Formula  Space group  System  Functional  Remark  Result
the reaction SiHOCH(CH3)2* → CH3CH(CH3)O* + SiH* on Si/Ti-terminated Ti5Si3(0001)  -  -  rev-vdW-DF2  this method missed its lab check; the program warned about an electronic state; the barrier may be too low, as DFT didn't follow the whole path  intrinsic activation energy of the surface step, from the adsorbed reactant 0.36 eV
hexagonal La$_2$O$_3$ (0001), bare before modification, with 1.7 O/nm² substituted by 2 F each  -  periodic surface cell, 1.20 nm² in area  r2SCAN+rVV10  from a provisional projection  mean F-La ICOHP for added fluorine bonded to 2 La -3.21 eV; mean ICOBI per F–La bond, added F with 2 La neighbours 0.38
alpha-cristobalite SiO$_2$ (101) surface carrying 4.9 × 10¹⁴ single silanols/cm²  -  band of the O-H stretch of hydrogen-bonded OH bonded to Si (one mode per cell) at the reacting site before the step O-HfCl3* + H2S → O-HfCl2(SH)* + HCl (earlier: HfCl4 binds at O-H and loses Cl as HCl), computational cell 1.6 nm² in area  DFT-PBEsol  such values missed their lab check in r2SCAN+rVV10  vibrational frequency in the harmonic approximation 3441 cm-1
outward diffusion of O at the Al-terminated NiAl(100) surface  -  1.5 O atoms/nm², from its most stable site up to 2.15 Å deep to that on the surface  BEEF-vdW + harmonic transition-state theory on rescaled rev-vdW-DF2 geometries and vibrations  not checked against measurements; run without spin, though it may be magnetic  decadic logarithm of the 200 °C rate coefficient in s⁻¹ 6.6; decadic logarithm of the 300 °C rate coefficient in s⁻¹ 7.8; decadic logarithm of the 400 °C rate coefficient in s⁻¹ 8.6
2H-AlN  -  magnesium–carbon complex (Mg$_{\mathrm{Al}}$–C$_{\mathrm{N}}$), charge -1, spin 1/2, about C3v symmetry, nucleus: Al with 4 N at 1.90 to 1.93 Å, 2.82 Å from the atom with the most spin  DFT-HSE06  the isotropic part lacks core polarization  isotropic ²⁷Al HFCC -3.31 MHz; axial part b of the aluminum-27 hyperfine interaction (A∥ = A$_{iso}$ + 2b) 0.50 MHz
InGaZnO$_4$  P2/m  fluorine–magnesium complex (F$_{\mathrm{i}}$–Mg$_{\mathrm{Zn}}$), cation-ordered cell, M = 2 μB at charge +1, M = 1 μB at charge 0, metastable structure in charge state 0  DFT-HSE06  the same atoms are lower as another defect; the spin is unsure  (1+/0) thermodynamic transition level above the valence band edge 0.46 eV; (1+/0) thermodynamic transition level below the conduction band edge 2.56 eV
CO/NiO(100) adsorption system with a bare substrate  -  adsorbed as the whole molecule, 0.73 per square nanometre  RPBE-D3//r2SCAN+rVV10  not checked against measurements; no Hubbard U  binding energy to the surface (negative if bound) -0.85 eV
amorphous oxide with a metal composition of In:Ga:Zn = 1:1:2  -  Zn atom (bonded to 4 O; 2.98 Å from the defect) at an O vacancy holding two H (charge +2; as one H on metal and a hydroxyl; the missing O was bonded to 1 In, 1 Ga and 2 Zn; nearest metals Zn at 2.0 Å, Zn at 2.0 Å, In at 2.2 Å, Ga at 2.4 Å and Zn at 3.4 Å)  DFT-r2SCAN  such values missed their lab check; a learned potential made the glass  C_Q(⁶⁷Zn) -17.8 MHz; electric field gradient asymmetry parameter 0.47
an extra Ni atom in amorphous ZrO2  -  charge +2, mean over cells  DFT-r2SCAN  a learned potential made the glass  Ni Bader charge, initial configuration of migration 1.26 e; initial-state total magnetic moment for migration 2 μB; shortest interatomic distance to Ni in the initial state of migration 1.98 Å; deformation energy of the glass, initial site of the hop 1.98 eV
MgF$_2$ (110)  -  reaction Mg* + 2 F* + H(Me2amd)(g) → Mg vacancy + MgF(Me2amd)(g) + HF(g) (Me2amd = N,N'-dimethylacetamidinate) at a top Mg atom (originally bonded to 5 F), periodic surface cell, 1.58 nm² in area  rev-vdW-DF2//r2SCAN+rVV10  r2SCAN+rVV10 missed its lab check on which materials etch  ΔE$_{rxn}$ per atom removed (overall reaction) 5.41 eV
ScAl  Pm$\bar{3}$m  aluminum vacancy hopping, self-diffusion  optB86b-vdW on r2SCAN geometries  not checked against measurements; the whole cell distorts, so it may depend on the cell's size; an upper bound; activation energies built on it missed their lab check  migration barrier in all three dimensions 2.46 eV
the gas-phase dissociative electron attachment e⁻ + Ni(vtms)(CO)3 → Ni(CO)3⁻ + SiMe3(vinyl)  -  vtms: vinyltrimethylsilane  r2SCAN-D4//ωB97X-D3(BJ)  not checked against measurements  thermodynamic energy threshold E$_{thr}$ at 0 K -0.48 eV
Si$_3$Ge (P-4m2) doped with sulfur to 7.5×10²⁰ cm⁻³ (6.25% of the germanium sites)  -  chemically ordered alloy, periodic neutral impurities, r2SCAN lattice of the undoped host, spin-orbit coupling neglected  HSE06 on r2SCAN geometries  not checked against measurements; its carriers are neither clearly free nor bound  energy of the conduction valley at 0.33 along Γ→Z above the CBM, undoped host 0.179 eV
amorphous In-Ga mixed oxide with a molar In-to-Ga ratio of 1:2  -  O atom (neighbours Ga at 1.84 Å (which has 4 O), Ga at 1.89 Å (5 O), Ga at 2.11 Å (5 O)), melt-quench model no. 7, without defects, 1 eV smearing, energy calibration from the experimental ZnO peak position  r2SCAN with a full core hole  not checked against measurements; a learned potential made the glass  O K-edge absorption cross section at the 1st of 3 peaks 1.14 Mb; cross section at the 2nd of 3 maxima in the O K-edge NEXAFS 1.03 Mb; σ$_{abs}$ at the 3rd of 3 O K-edge peaks 0.37 Mb
zincblende SiGe  -  oxygen–phosphorus complex (O$_{\mathrm{i}}$–P$_{\mathrm{Ge}}$), an ordered alloy, charge -1, C2v symmetry, atom: the defect's P, with 4 Si and 1 O as neighbours  DFT-r2SCAN  -  largest wavenumber from the one-atom partial Hessian (rest of the lattice frozen) 358 cm-1; ν̃_E (intermediate-stiffness axis, all other atoms fixed) 344 cm-1; Einstein wavenumber along the softest principal axis (all other atoms fixed) 280 cm-1
amorphous HfAl2O5  -  one triplet O2 molecule, at one cell's bottleneck, in a ring of 4 Al, 1 Hf and 5 O atoms, centred 1.74 Å from the nearest atom of the undisturbed glass, closest contact O to O 2.27 Å  transition-state theory on r2SCAN+rVV10  not checked against measurements; a learned potential made the glass; the search can miss sites where the gas takes an electron or reacts; for the intact gas, which may also react with the glass; uncertain by an order of magnitude or more; a real film may be far more permeable  decadic logarithm of the gas permeability coefficient in mol·m⁻¹·s⁻¹·Pa⁻¹ for that cell at infinite dilution and 25 °C -69.4; decadic logarithm of the gas permeability coefficient in mol·m⁻¹·s⁻¹·Pa⁻¹ for that cell at infinite dilution and 200 °C -49.7; decadic logarithm of the gas permeability coefficient in mol·m⁻¹·s⁻¹·Pa⁻¹ for that cell at infinite dilution and 400 °C -39.6